{"formula": "TlYZrS6", "sg": "Pmmm", "xc": "HSE06", "theoretical band gap [eV]": 1.03}
{"formula": "SnIn2AuP3", "sg": "P3m1", "xc": "HSE06", "theoretical band gap [eV]": 0.80}
{"formula": "TlTcO4", "sg": "I41/amd", "xc": "DD-r2SCANH with spin-orbit coupling", "theoretical band gap [eV]": 4.37}
{"formula": "Na3V3O6(BO3)2", "sg": "Cc", "xc": "r2SCAN", "theoretical band gap [eV]": 2.41}